Calculated properties

Crystal, Space group, Method, Result, experimental value
GdNi5, #191, r²SCAN, crystallographic density Dx 9.35 g/cm^3; E_compound − E_competing phases -37 meV per atom; cohesion energy 4.82 eV atom⁻¹; electronic density of states at the Fermi level N(EF) 0.71 per eV per atom, "density = 9.07 g/cm³ (CaCu5 type, X-ray density from lattice constants)"
YAlO3, Pnma, r²SCAN, crystallographic density Dx 5.35 g/cm^3; E_compound − E_competing phases -2 meV per atom; cohesion energy 6.89 eV atom⁻¹, "density = 5.37 g/cm³ (perovskite, single crystal)"
CuNbF6, R-3, r²SCAN, crystallographic density Dx 4.10 g/cm^3; E_compound − E_competing phases 24 meV per atom; cohesion energy 4.77 eV atom⁻¹, -
SrAl2S4, #14, r²SCAN, crystallographic density Dx 2.50 g/cm^3; E_compound − E_competing phases 67 meV per atom; cohesion energy 4.61 eV atom⁻¹, -
Ta2NbBi, #123, r2SCAN+rVV10, crystallographic density Dx 12.65 g/cm^3; E_compound − E_competing phases 41 meV per atom; cohesion energy 6.48 eV atom⁻¹; electronic density of states at the Fermi level N(EF) 0.93 per eV per atom, -
KLaSiS4, #4, r2SCAN+rVV10, crystallographic density Dx 3.12 g/cm^3; E_compound − E_competing phases -41 meV per atom; cohesion energy 4.89 eV atom⁻¹, "KLaSiS4 (monoclinic): density = 3.127 g/cm³ (single crystal, from X-ray cell)"
TiTe2, #186, r2SCAN+D4, crystallographic density Dx 5.93 g/cm^3; E_compound − E_competing phases 5 meV per atom; electronic density of states at the Fermi level N(EF) 0.43 per eV per atom, TiTe2 (P-3m1): density = 6.28 g/cm³
Mg3Zn4Ge4TeO18, #143, PBEsol, crystallographic density Dx 5.69 g/cm^3, -